| Formula | Case | Functional | Remark | Calculated mean energy of the minority-spin Pb s level in the gap (above the valence band edge) [eV] | Calculated bottom of the minority-spin Pb s level in the gap (above the valence band edge) [eV] | Calculated top of the minority-spin Pb s level in the gap (above the valence band edge) [eV] | Filling of the minority-spin Pb s level in the gap [%] | Share on Pb of the minority-spin Pb s level in the gap [%] |
|---|---|---|---|---|---|---|---|---|
| InGaZnO4:Pb (R3m) at a doping concentration of 7.7×10²⁰ cm⁻³ (6.25% of Ga replaced) | crystalline, separate Ga and Zn layers, periodic dopants (q = 0), undoped r2SCAN cell, w/o SOC | TASK on r2SCAN geometries | not checked against measurements | 2.20 | 1.95 | 2.25 | 0.0 | 34 |